Calculated properties

According to DFT-PBEsol, a neutral Pd vacancy (V(Pd)) (next to 5 Ga, 2 Ge and 6 Pd) in rhombohedral Pd4Ga3Ge (R3, no. 146) (simulation box of 32 atoms) has a density of states within about 0.4 eV of the Fermi level of 0.239 states/eV per atom.
According to r2SCAN+SOC, a neutral W vacancy (V(W)) in rhombohedral Nb3W (R-3m, no. 166) (simulation box of 32 atoms) has a density of states within about 0.4 eV of the Fermi level of 1.079 states/eV per atom.
According to DFT-HSE06, P substituting for S (site 1 of 2) in Cd5S3Se2 (Cm) (1 in 9) (remark: doubtful) has a net spin moment of the cell of 0.255 μB and a largest spin moment on one atom of 0.086 μB.
At the r2SCAN+D3(BJ)-ATM level, monoclinic In2Ga3N3As2 (Cm, no. 8) shows a formation energy of -0.2 eV per atom.
At the optB86b-vdW level, I substituting for S (site 1 of 2) in GaPO2S2 (P1) (1 in 12) shows a net spin moment of the cell of 1 μB and a largest spin moment on one atom of 0.206 μB.
According to DFT-HSE06, monoclinic MnPt2Se6 (C2/m, no. 12) has a net magnetic moment of 0.3 μB per atom.
At the DFT-PBEsol level, a Na substitutional on Ru (Na(Ru)) in hexagonal Ru2B3 (P63/mmc, no. 194) (substitution level 1/16) shows a density of states within about 0.4 eV of the Fermi level of 0.211 states/eV per atom.
According to DFT-HSE06, a neutral vanadium vacancy (Vac(V)) (site 3 of 3) in monoclinic KV5S8 (C2/m, no. 12) (28-atom cell, μi = μi(pure element)) (remark: doubtful: it includes the strain energy of another functional's geometry) has a formation energy of 5.2 eV.
At the DFT-PBEsol level, Ti substituting for Ca in CaMg2La (Fm-3m) (1 in 8) (remark: doubtful) shows a largest spin moment on one atom of 1.454 μB.
At the DFT-HSE06 level, the monoclinic Cd3HgSeTe3(010) surface (Cm, no. 8) (slab thickness = 9.1 Å) shows a surface energy of 0.2 J/m².
At the DFT-HSE06 level, ilmenite-type NiTiO3 (remark: not the ground state) shows a theoretical widest gap near the Fermi level of 3.943 eV, a theoretical gap between filled and empty levels of 3.943 eV and a largest spin moment on one atom of 1.713 μB. Measurements on it find an ordered moment of 2.2 μB (trigonal, for Ni, 4.2 K).
According to HSE06+D3(BJ), a Nb substitutional on Ta (Nb(Ta)) in rhombohedral Ta2CSb2 (R-3m, no. 166) (substitution level 1/14) has a substitution energy of -0.2 eV.
According to DFT (LDA), a Sb substitutional on S (Sb(S)) (site 2 of 3) in trigonal Ga8Te5S3 (P3m1, no. 156) (substitution level 1/9) (remark: doubtful) has a net spin moment of the cell of 0.000 μB and a largest spin moment on one atom of 0.000 μB.
According to MVS, a neutral S vacancy (site 3 of 6) in Mg3Cd5S6Se2 (Cm) (32-atom cell) has a theoretical widest gap near the Fermi level of 2.296 eV and a theoretical gap between filled and empty levels of 2.296 eV.
According to DFT-HSE06, the trigonal In2AlAs3(10-10) surface (P-3m1, no. 164) (slab thickness = 13.6 Å) has a density of states within about 0.2 eV of the Fermi level of 0.221 states/eV per atom.
At the DFT-r2SCAN level, monoclinic Nb6Mo5Ge (C2/m, no. 12) shows a lattice constant a of 7.897 Å, a lattice constant b of 13.64 Å and a lattice constant c of 4.540 Å.
According to r2SCAN+rVV10, monoclinic La6SiP2Se3 (C2/m, no. 12) has a density of states within about 0.4 eV of the Fermi level of 0.336 states/eV per atom.
At the DFT-r2SCAN level, the monoclinic WTi3Mo2C6(110) surface (C2/m, no. 12) (slab thickness = 8.6 Å) shows a density of states within about 0.2 eV of the Fermi level of 0.403 states/eV per atom.
At the r2SCAN-L level, a neutral Hf vacancy (V(Hf)) (site 3 of 3) in tetragonal Hf5TiC6 (P4/mmm, no. 123) (simulation box of 48 atoms) shows a density of states within about 0.4 eV of the Fermi level of 0.205 states/eV per atom.
According to DFT-PBEsol, a neutral Al vacancy (site 2 of 3) in TiRu6Al5 (I4/mmm) (24-atom cell, from the pure elements) has a formation energy of 4.5 eV.
At the DFT-PBEsol level, hexagonal TiIrSi (P-62m, no. 189) shows a formation energy of -1.0 eV per atom.
At the PBEsol+DMFT level, a Pd substitutional on Pt (Pd(Pt)) in tetragonal ZrPtIn5 (P4/mmm, no. 123) (substitution level 1/4) shows a largest lasting moment of a d shell in the paramagnet of 0.010 μB and a largest instantaneous moment of a d shell of 0.695 μB.
At the DFT-PBEsol level, the orthorhombic ZrAuAl2(001) surface (Cmcm, no. 63) (slab thickness = 13.4 Å) shows a density of states within about 0.2 eV of the Fermi level of 0.691 states/eV per atom.
At the DFT-HSE06 level, neutral interstitial O (O(i)) in tetragonal ZnGa2SnN4 (I-4, no. 82) (simulation box of 40 atoms) shows a theoretical widest gap near the Fermi level of 1.877 eV and a theoretical gap between filled and empty levels of 1.877 eV.
At the DFT-r2SCAN level, the orthorhombic TaCo6Al5(010) surface (Cmmm, no. 65) (slab thickness = 18.3 Å) shows a density of states within about 0.2 eV of the Fermi level of 0.414 states/eV per atom, a spin polarisation near the Fermi level of 40.65 % and a largest spin moment on one atom of 1.164 μB.
According to PET-MAD-S 1.6 (machine-learned potential), a neutral N vacancy (V(N)) (site 2 of 4) in rhombohedral Ti4NbCN4 (R3m, no. 160) (40-atom cell, μi = μi(pure element)) has a formation energy of 2.6 eV.
At the MEAM (force field) level, the triclinic Pt7Ni4(100) surface (P-1, no. 2) (slab thickness = 9.1 Å) shows a surface energy of 2.1 J/m².
According to DFT-HSE06, orthorhombic Hg5ZnTe6 (Pmm2, no. 25) has a theoretical gap between filled and empty levels of 0.185 eV.
At the DFT-r2SCAN level, Rb3Tl3Cl2Br4 (Cm) (remark: doubtful) shows a hole mass (harmonic mean over directions) of 1.756 m_e.
At the r2SCAN+SOC level, the tetragonal Hf2TiGe2(101) surface (P4/mbm, no. 127) (slab thickness = 9.8 Å) (remark: doubtful: it includes the strain energy of another functional's geometry) shows a surface energy of 2.2 J/m².
At the revTPSS level, CoRhAs2S2 (P21) (remark: doubtful: it includes the strain energy of another functional's geometry) shows an energy of mixing from RhAsS and CoAsS in the P213 structure of 14.29 meV/atom.
At the DFT-r2SCAN level, the tetragonal La3ScZn4(110) surface (P4/mmm, no. 123) (slab thickness = 12.3 Å) shows a theoretical band gap of 0.0 eV.